First-principles data

| Formula | System | Theory | Minimum Zr-Pd distance between adsorbate Zr and surface Pd [Å] |
|---|---|---|---|
| ZrCl4 adsorbed on bare Pd(111) | coverage 0.95 per nm², intact | vdW-DF2 | 2.95 |